formula  symmetry  method  result
Bi2SeSF2  P4/nmm  HSE06+D3  calculated E_g^dir 2.06 eV; mass per unit volume 8.74 g/cc; energy relative to the most stable decomposition products 29 meV/atom
Sr(OH)2  Cmc21, #36  r2SCAN+rVV10  mass per unit volume 3.17 g/cc; cohesive energy of the solid 4.40 eV per atom
(AsCl3)(BrCl)  P1, #1  r2SCAN+D4  volume per atom 32 Å³/atom
CsNbBr6  R-3m, #166  HSEsol  volume per atom 37 Å³/atom